[DFT (r2SCAN)] non-crystalline InGaZnO4 formed by cooling at 270 kelvin per picosecond, Zn atom (bonded to 4 O; 2.42 Å from the defect) (the higher in shift of 2 such) at an O vacancy holding two H (charge +2; as one H on metal and a hydroxyl; the missing O was bonded to 2 Ga and 1 Zn; nearest metals Ga at 1.8 Å, Zn at 1.9 Å, Ga at 2.4 Å, In at 2.8 Å and Zn at 3.6 Å) (remark: not checked against measurements; a learned potential made the glass; includes a lasting rearrangement of the glass; without the cell's charged background, about 0.2 eV higher per unit of positive charge; with the core hole its sign may differ): Zn 1s BE shift (initial state only) vs. mean Zn BE of the defect-free film = 0.85 eV, Zn 1s binding energy shift in the initial-state approximation, relative to the same atom without the defect = 0.62 eV